Simulation summary

compound  system  method  remark  result
bare Ru(0001)  ordered monolayer of the phosphonic acid C6H7O3P (R-PO(OH)2 → RPO3H* + ½ H2, R = phenyl), 3.17 molecules per nm², 1 per cell  rev-vdW-DF2  -  avg. no. of bonds to substrate 3 per molecule; average O–Ru bond length (molecule–surface) 2.23 angstrom
pristine (100) face of TiN  ordered monolayer of the amine C6H7N (R-NH2 → RNH2*, R = phenyl), 3.74 molecules per nm², 1 per cell  rev-vdW-DF2  -  avg. no. of bonds to substrate 1 per molecule; N_ads–Ti_surf bond distance 2.35 angstrom
bare Cu(100)  ordered monolayer of the phosphonic acid C2H7O3P (R-PO(OH)2 → RPO3H* + ½ H2, R = ethyl), 4.51 molecules per nm², 2 per cell  rev-vdW-DF2  -  avg. no. of bonds to substrate 2.5 per molecule; average O–Cu bond length (molecule–surface) 2.10 angstrom
bare monoclinic WO3(001)  ordered monolayer of the carboxylic acid C13H10O2 (R-COOH → RCOO* + H*, R = biphenyl-4-yl, H* on a surface anion), 1.84 molecules per nm², 1 per cell  rev-vdW-DF2  protons moved, so the layer isn't quite the equation's product  avg. no. of bonds to substrate 1 per molecule; O_ads–W_surf bond distance 2.25 angstrom
clean α-Al2O3(0001) surface  ordered monolayer of the thiol C12H10S (R-SH → RS* + H*, R = biphenyl-4-yl, H* on a surface anion), 3.41 molecules per nm², 2 per cell  rev-vdW-DF2  -  avg. no. of bonds to substrate 1 per molecule; average S–Al bond length (molecule–surface) 2.23 angstrom
bare W(110) surface  ordered monolayer of the phosphonic acid C6H7O3P (R-PO(OH)2 → RPO3H* + ½ H2, R = phenyl), 4.04 molecules per nm², 2 per cell  rev-vdW-DF2  -  avg. no. of bonds to substrate 3 per molecule; average O–W bond length (molecule–surface) 2.27 angstrom
bare Cu2O(111)  ordered monolayer of the carboxylic acid C7H6O2 (R-COOH → RCOO* + H*, R = phenyl, H* on a surface anion), 4.84 molecules per nm², 3 per cell  rev-vdW-DF2  a non-stoichiometric surface may be more stable; not every molecule is bonded to the surface; protons moved, so the layer isn't quite the equation's product; includes a rearrangement of the surface  avg. no. of bonds to substrate 1 per molecule; average O–Cu bond length (molecule–surface) 2.02 angstrom